First-principles data

AlWV (11-20) surface (#156), 8.7 Å film | r2SCAN | mean distance to the nearest neighbour 2.558 Å | distance between the film's outermost nuclei 6.600 Å | shortest distance between two atoms 2.481 Å
Al5Ni2Rh2Ir (110) surface (#123), 8.3 Å film | r2SCAN | mean distance to the nearest neighbour 2.486 Å | distance between the film's outermost nuclei 6.483 Å | shortest distance between two atoms 2.389 Å
In5N3P2 (11-20) surface (#160), 7.5 Å film | r2SCAN | mean distance to the nearest neighbour 2.231 Å | distance between the film's outermost nuclei 7.038 Å | shortest distance between two atoms 2.072 Å
V5Al (Cmmm), (100) surface, 8.6 Å film | r2SCAN | mean distance to the nearest neighbour 2.511 Å | distance between the film's outermost nuclei 6.524 Å | shortest distance between two atoms 2.451 Å
Sn6InCu3Au2 (11-20) surface (#148), 3.7 Å film | r2SCAN | mean distance to the nearest neighbour 2.636 Å | distance between the film's outermost nuclei 2.392 Å | shortest distance between two atoms 2.605 Å
Ag4SnSb (P4/mmm), (110) surface, 10.5 Å film | PBEsol | mean distance to the nearest neighbour 2.843 Å | distance between the film's outermost nuclei 8.105 Å | shortest distance between two atoms 2.825 Å
Sn3Pt2RhLa3 (10-10) surface (#189), 13.1 Å film | r2SCAN | mean distance to the nearest neighbour 2.882 Å | distance between the film's outermost nuclei 11.69 Å | shortest distance between two atoms 2.758 Å
NaK2I3 (100) surface (#71), 7.2 Å film | HSE06 | mean distance to the nearest neighbour 3.333 Å | distance between the film's outermost nuclei 4.973 Å | shortest distance between two atoms 3.091 Å
ScNbO4 (C2/m), (110) surface, 3.7 Å film | HSE06 | mean distance to the nearest neighbour 1.895 Å | distance between the film's outermost nuclei 2.970 Å | shortest distance between two atoms 1.790 Å
V3Ru3Ga2 (R3m), (11-20) surface, 4.2 Å film | r2SCAN | mean distance to the nearest neighbour 2.360 Å | distance between the film's outermost nuclei 3.223 Å | shortest distance between two atoms 2.211 Å
RhZrHf4 (110) surface (#123), 9.1 Å film | r2SCAN | mean distance to the nearest neighbour 2.844 Å | distance between the film's outermost nuclei 6.764 Å | shortest distance between two atoms 2.690 Å
SnTeS4 (C2/m), sheet, 3 layers | HSE06+D3 | mean distance to the nearest neighbour 2.579 Å | height between the outermost atoms 15.33 Å | mean spacing of the layers 6.161 Å
AlAg (001) surface (#227), 8.0 Å film | r2SCAN | mean distance to the nearest neighbour 2.797 Å | distance between the film's outermost nuclei 6.056 Å | shortest distance between two atoms 2.771 Å
Cu2Au4Sr3 (001) surface (#12), 8.4 Å film | r2SCAN | mean distance to the nearest neighbour 2.743 Å | distance between the film's outermost nuclei 6.178 Å | shortest distance between two atoms 2.523 Å
Cd3Mg2STe4 (11-20) surface (#160), 6.7 Å film | HSE06 | mean distance to the nearest neighbour 2.675 Å | distance between the film's outermost nuclei 5.059 Å | shortest distance between two atoms 2.405 Å
CaMg5Ag2 (Immm), (010) surface, 8.7 Å film | r2SCAN | mean distance to the nearest neighbour 2.818 Å | distance between the film's outermost nuclei 7.622 Å | shortest distance between two atoms 2.703 Å
C14 Laves phase Cd2Yb (10-10) surface, 5.1 Å film | r2SCAN | mean distance to the nearest neighbour 3.061 Å | distance between the film's outermost nuclei 4.027 Å | shortest distance between two atoms 2.849 Å
AgAu4Mn (101) surface (#123), 12.5 Å film | r2SCAN (remark: not the ground state) | mean distance to the nearest neighbour 2.779 Å | distance between the film's outermost nuclei 11.51 Å | shortest distance between two atoms 2.645 Å
ZnCaBa4 (110) surface (#123), 8.7 Å film | r2SCAN | mean distance to the nearest neighbour 3.766 Å | distance between the film's outermost nuclei 6.442 Å | shortest distance between two atoms 3.352 Å
AgPdZr (11-20) surface (#194), 9.4 Å film | r2SCAN | mean distance to the nearest neighbour 2.696 Å | distance between the film's outermost nuclei 7.133 Å | shortest distance between two atoms 2.648 Å
GaNaSi (11-20) surface (#194), 4.1 Å film | r2SCAN | mean distance to the nearest neighbour 2.496 Å | distance between the film's outermost nuclei 3.846 Å | shortest distance between two atoms 2.298 Å
Pd12W (001) surface (#204), 7.3 Å film | r2SCAN | mean distance to the nearest neighbour 2.604 Å | distance between the film's outermost nuclei 6.205 Å | shortest distance between two atoms 2.527 Å
SnNi2Y2, (100) film, about 7 Å thick (on the ordered crystal's own axes), with Ir for the outermost Ni | PBEsol | mean distance to the nearest neighbour 2.675 Å | height between the outermost atoms 6.124 Å | distance from a replaced site to the nearest atom of the rest of the film 2.574 Å
CoIn6Bi2 (P-62m), (10-10) surface, 6.9 Å film | r2SCAN | mean distance to the nearest neighbour 2.812 Å | distance between the film's outermost nuclei 4.637 Å | shortest distance between two atoms 2.699 Å